According to r²SCAN+D3(BJ), lithium indate in No. 122 has a calculated minimum direct band gap of 2.120 eV.
According to DFT-r2SCAN, B8P3As4Sb in No. 6 has a calculated minimum direct band gap of 1.076 eV.
According to DFT-r2SCAN, Cd2HgZnTe4 (cadmium mercury zinc telluride) in No. 156 has a calculated minimum direct band gap of 0.581 eV.
At the HISS level, Si2GeSn in R-3m (remark: doubtful) shows a calculated minimum direct band gap of 0.669 eV.
According to DFT-HSE06, bismuth oxysulphide in No. 58 (under uniaxial strain of +0.5% in the [001] direction) has a calculated minimum direct band gap of 2.084 eV.
At the DD-r²SCANH level, CdHgZn2S4 in I-42m (on the lattice of MgHgZn2S4) shows a calculated minimum direct band gap of 2.482 eV.
According to DFT-HSE06, Mg2Cd2HgTe5 (magnesium cadmium mercury telluride) in No. 44 has a calculated minimum direct band gap of 1.800 eV.
At the mBEEF level, Mg2GaBiO6 (magnesium gallium bismuth oxide) in No. 146 ((10-10) plane strained biaxially by -4.5%) shows a calculated minimum direct band gap of 1.991 eV.
At the PBE0 level, La3YS8 (lanthanum yttrium sulfide) in No. 1 shows a calculated minimum direct band gap of 3.662 eV.
According to HISS+SOC, WO3 in Pbcm (+0.75% uniaxial strain along [100]) has a calculated minimum direct band gap of 3.187 eV. In experiments on unstrained WO3 (P21/c), the smallest direct gap is 3.5 eV (direct optical gap, photoelectrochemical).
At the HISS level, Tl3Ga3SSe5 in Cm shows a calculated minimum direct band gap of 0.992 eV.
According to rev-vdW-DF2, dehydroxylated pyrophyllite (Al2Si4O11) ((001) plane strained biaxially by +1.5%) has a calculated minimum direct band gap of 4.077 eV.